CuPd<sub>6</sub>W (P4/mmm); DFT (r2SCAN) (remark: metallic, and in good metals electrons carry most of the heat); Pugh's ratio B/G: 2.47; longitudinal sound velocity: 5.01 km s⁻¹; transverse elastic wave velocity v<sub>t</sub>: 2.57 km s⁻¹; average elastic wave velocity v<sub>m</sub>: 2.88 km s⁻¹; T<sub>D</sub>: 352 K; minimum lattice contribution to the thermal conductivity: 0.95 W/(m K)
Cl<sub>8</sub>Li<sub>2</sub>PaSn (P-1); r2SCAN+rVV10; principal component of the electric field gradient at the lithium site: 0.085 ×10²¹ V/m²; EFG asymmetry parameter η at the Li site: 0.39; magnitude of e²qQ/h at the Li site: 0.083 MHz; highest ν<sub>NQR</sub>(Li): 0.042 MHz; principal component of the electric field gradient at the tin site: -9.43 ×10²¹ V/m²; EFG asymmetry parameter η at the Sn site: 0.72
Ba<sub>2</sub>F<sub>6</sub>OTi (Cc); DFT (r2SCAN); elastic modulus c<sub>46</sub>: 1.6 GPa
Sc5GaSb3 (Pnma); DFT (r2SCAN); NN Sc–Ga separation: 2.75 Å; NN Sc–Sb separation: 2.92 Å